| Crystal | Space group | Case | Method | Result |
|---|---|---|---|---|
| CoNi5Al2 | I4/mmm | lattice parameters set to Ni5PtAl2 values | r2SCAN | density of states within about 0.2 eV of the Fermi level 0.675 states/eV per atom; spin polarisation near the Fermi level -68.30 %; largest spin moment on one atom 1.740 μB |
| Mg4Pt2Ag | R-3m | under biaxial strain of -0.8% in the (0001) plane | PBEsol | density of states within about 0.2 eV of the Fermi level 0.359 states/eV per atom; energy relative to the unstrained cell 1.329 meV/atom; mean in-plane stress, positive in tension -1.330 GPa |
| AgSbTe2 | Amm2 | - | OFR2 | density of states within about 0.2 eV of the Fermi level 0.427 states/eV per atom; mean Fermi velocity 6.026 10⁵ m/s; energy relative to the Cmmm structure -3.42 meV/atom |
| U2N3 | P-3m1 | - | OFR2 | density of states within about 0.2 eV of the Fermi level 0.670 states/eV per atom; spin polarisation near the Fermi level 92.43 %; largest spin moment on one atom 1.507 μB |
| TiMoMgC | P6_3mc | - | r²SCAN+SOC | density of states within about 0.2 eV of the Fermi level 0.585 states/eV per atom |
| InSbSTe2 | Imm2 | - | AM05 | density of states within about 0.2 eV of the Fermi level 0.481 states/eV per atom |
| Zr2Mo3Ni | R-3m | - | BEEF-vdW | density of states within about 0.2 eV of the Fermi level 1.141 states/eV per atom |
| CoAg3Al3 | R3m | - | PBEsol | density of states within about 0.2 eV of the Fermi level 0.502 states/eV per atom; largest spin moment on one atom 0.904 μB |